HfSn2SiO8 (No. 47) by DFT-HSE06 -> formation energy -2.32 eV per atom
CuCoP2O7 (C2), at 8 GPa by TM -> largest spin moment on one atom 2.763 μB
B4Al3NAs6 (No. 160) by DFT-r2SCAN -> density 4.233 g/cm³, mean distance to the nearest neighbour 2.076 Å, lattice constant a 3.579 Å, lattice constant c 62.35 Å, mean distance from the B site to its first shell of neighbours 2.083 Å
ScBN2 (R3m) by TASK -> computed smallest direct gap 3.601 eV
zirconium iron germanide Zr4Fe7Ge6 (No. 229) by MACE-MPA-0 (machine-learned potential) -> bulk modulus 136 GPa
Ni-Co-Cu-Al compound NiCo2Cu2Al (No. 44), using the IrCo2Cu2Al cell parameters by DFT-HSE06 -> density of states within about 0.2 eV of the Fermi level 0.335 states/eV per atom, spin polarisation near the Fermi level -14.87 %, largest spin moment on one atom 2.246 μB
RuCo2Ir2ZnGa2 (No. 99) by DFT-r2SCAN -> formation energy -0.17 eV per atom
C10H12N4O5S (P1) by PBEsol+D3 (remark: doubtful) -> mean electron effective mass 8.97 electron masses
PdCuIn2 (P-6m2) by BEEF-vdW -> volume 19.3 Å³ per atom
spinel Ni2GeO4, at 2.5 gigapascals by DD-r²SCANH -> largest spin moment on one atom 1.715 μB, median energy of the optical transitions 10.37 eV [expt.: Ni2GeO4 (cubic, Fd-3m) at ambient pressure: ordered moment = 2.2 μB (for Ni, 4.2 K)]
Pd5AuAgIn5 (Cm), -1% biaxial strain in the (100) plane by DFT-r2SCAN -> volume 20.3 Å³ per atom
gadolinium palladium germanide GdPdGe (No. 189) by MACE-MPA-0 (machine-learned potential) -> volume 20.4 Å³ per atom
niobium telluride Nb2Te9 (No. 15) by HSE06+D3 -> volume 32.5 Å³ per atom
Co3PdNi2 (Amm2) by PET-OMat-S (machine-learned potential) -> lowest optical phonon at the zone centre (negative if imaginary) 86.00 cm⁻¹
Zr-Ru-Zn compound Zr3RuZn2 (No. 139), I4/mmm ordering, 67% unlike pairs by DFT-PBEsol -> bulk modulus 139 GPa
rubidium chloride RbCl3 (No. 166) by DFT-HSE06 -> computed smallest direct gap 4.246 eV